formula & space group & system & functional & WF [eV] & observed \\
\hline
hexagonal In$_{3}$Pt$_{2}$PdY$_{3}$(11-20) slab & P-62m & In termination above 2 Y & DFT-r2SCAN & 3.37 & - \\
cubic Sn$_{3}$Ce(100) slab & Pm-3m & a half-occupied layer of CeSn termination above 2 Sn & DFT-r2SCAN & 2.91 & - \\
tetragonal Ni$_{2}$CaAs$_{2}$(001) slab & I4/mmm & As termination above 2 Ni & DFT-r2SCAN & 4.81 & - \\
trigonal Zn$_{2}$LaSrSi$_{2}$(0001) slab & P-3m1 & ZnSi termination above La & DFT-r2SCAN & 4.23 & - \\
tetragonal AlRu$_{2}$Sc(001) slab & P4/mmm & 2 Ru termination above ScAl & DFT-r2SCAN & 4.54 & - \\
orthorhombic FeOTe(010) slab & Pmma & FeO termination above Te & r2SCAN+rVV10 & 4.15 & - \\
orthorhombic Al$_{2}$GaY$_{6}$(011) slab & Immm & a half-occupied layer of Ga termination above YAl & DFT-r2SCAN & 3.70 & - \\
orthorhombic Ag$_{4}$Sr$_{3}$Sb$_{4}$(011) slab & Immm & SrAg termination above Sb & r2SCAN+rVV10 & 3.77 & - \\
ScRh3C & Pm-3m & (110) surface, ending in ScRhC over 2 Rh & DFT-r2SCAN & 4.07 & - \\
orthorhombic SnCdCu$_{2}$Te$_{2}$S$_{2}$(001) slab & Fmm2 & a half-occupied layer of Cu termination above 2 S & r2SCAN+rVV10 & 5.12 & - \\
Co4ZnSi3 & R3 & (01-12) surface, ending in Zn over CoSi & DFT-r2SCAN & 4.61 & - \\
tetragonal PtNi$_{3}$(101) slab & I4/mmm & Ni termination above Ni and Pt & DFT-r2SCAN & 4.28 & - \\
TbRhIn & P-62m & (10-10) surface, ending in Tb over Rh & DFT-r2SCAN & 3.28 & - \\
tetragonal Pt$_{2}$Hf$_{2}$Mg(110) slab & P4/mbm & a half-occupied layer of Mg termination above Hf & DFT-r2SCAN & 4.03 & - \\
tetragonal SnAgMg$_{2}$(100) slab & P4/mmm & AgSn termination above 2 Mg & DFT-r2SCAN & 4.11 & - \\
orthorhombic RuSb(100) slab & Pnma & a half-occupied layer of Sb termination above Sb & DFT-r2SCAN & 4.61 & - \\
tetragonal PdBaGe$_{3}$(101) slab & I4mm & a half-occupied layer of Ba termination above Ge and Pd & DFT-r2SCAN & 2.52 & - \\
tetragonal InAu$_{2}$Dy$_{2}$(100) slab & P4/mbm & In termination above Au & DFT-r2SCAN & 4.28 & - \\
monoclinic AlPd$_{2}$Ca$_{2}$(001) slab & C2/c & Ca termination above 2 Pd & DFT-r2SCAN & 2.58 & - \\
D022 hafnium trialuminide(101) slab & - & Al termination above Al and Hf & DFT-r2SCAN & 4.16 & - \\
CuTe2 & Pa-3 & (210) surface, ending in 1.5 Te (out of 2 Te) over Cu & DFT-r2SCAN & 4.99 & - \\
τ-MnAl & P4/mmm & (100) surface, ending in Al over Mn & DFT-r2SCAN & 3.96 & - \\
Sc3Ge7 & Cmmm & (010) surface, ending in half a plane of Ge over Sc & DFT-r2SCAN & 4.77 & - \\
La8Ge3Se5 & R-3m & (01-12) surface, ending in La4Ge2Se2 over La4GeSe3 & r2SCAN+rVV10 & 3.13 & - \\
SrCa2LaAu4 & R-3m & (01-12) surface, ending in 2 Au over SrLa & DFT-r2SCAN & 3.21 & - \\
4H-Ge & P63/mmc & (10-10) surface, ending in Ge over 2 Ge & DFT-r2SCAN & 4.68 & Ge (diamond, Fd-3m): work function = 4.8 eV \\
SrCoSi & P4/nmm & (001) surface, ending in Sr over Si & r2SCAN+rVV10 & 2.78 & - \\
Ca3Pd2 & R-3 & (10-11) surface, ending in Pd over Ca & DFT-r2SCAN & 2.90 & - \\
β′-RuTa(101) slab & - & RuTa termination above RuTa & DFT-r2SCAN & 4.49 & - \\
cubic InIrY$_{4}$(100) slab & F-43m & 2 Ir termination above 2 Y & DFT-r2SCAN & 3.35 & - \\
Cu2MgSnSe4 & I-4 & (001) surface, ending in Sn (out of CuSn) over 2 Se & DFT-r2SCAN & 5.08 & - \\
cuprostibite (dicopper antimonide) & - & (001) slab, Sb termination above Cu & DFT-r2SCAN & 4.57 & - \\